Computed values

DD-r2SCANH run on NaBe₄As₃ (space group P4/mmm), neutral hydrogen in an interstitial position, 64-atom simulation cell (remark: doubtful: differences from other cells or methods may come from unequal k-meshes, smearings or other settings) finished: largest local magnetic moment (spin contribution) = 0.569 μB
LDA run on delafossite ScCuO2 (space group R-3m), (11-20) surface, 6.4 Å film finished: electron affinity = 2.31 eV
r2SCAN run on FeCo₃Ga₂(110) (space group P4/mmm), thickness t = 4.0 Å finished: vacuum work function = 4.69 eV
HISS run on AsTe₂(112̄0) (space group P3̄m1), thickness t = 14.5 Å finished: mean density of states in a window of roughly ±0.2 eV centred on E_F = 0.424 states/eV per atom
r2SCAN run on ordered Rb₀.₅Li₀.₅Cl (space group Cmcm), neutral lithium-site vacancy, 48-atom simulation cell finished: average outward movement of the atoms coordinating the defect site = -0.015 Å, maximum host-atom displacement Δr_max = 0.445 Å
r2SCAN run on Mo₆Ag (space group Fmmm) finished: mean atomic volume = 15.8 Å³/atom
PBEsol+SOC run on LaSb, film with its surfaces parallel to the (110) planes, roughly 15 Å in thickness, outermost La sites occupied by Lu finished: vacuum work function = 4.09 eV
evGW0@r2SCAN run on chalcopyrite ZnSiP₂, lead replacing silicon, x_Pb = 25% finished: calculated largest eigenvalue gap in the neighborhood of the Fermi level = 1.406 eV, calculated electronic gap between occupied and empty levels = 1.406 eV [measured: undoped ZnSiP2 (chalcopyrite, I-42d): band gap = 2.07 eV (pseudodirect)]
r2SCAN run on BaCoSe2O8 (space group C2/m) finished: density ρ = 4.465 g/cc, average nearest-neighbour interatomic distance = 1.774 Å, lattice parameter a = 8.271 Å, b lattice parameter = 5.529 Å, c-axis lattice parameter = 7.892 Å, mean bond length at the Se site for 4-fold coordination = 1.659 Å
PBEsol run on PtPd₃In₄ (space group R3̄m), neutral indium-site vacancy (next to 5 Pd and 3 Pt), 32-atom simulation cell finished: mean density of states in a window of roughly ±0.4 eV centred on E_F = 0.367 states/eV per atom
revTPSS run on ScAgTe₂O₈(100) (space group Cmmm), thickness t = 10.1 Å finished: vacuum work function = 6.74 eV
MACE-MPA-0 (machine-learned potential) run on Sr5In3 (space group Fmmm), Sn substituting for In (site 1 of 3), 1 in 12 finished: substitution energy E_sub = -0.75 eV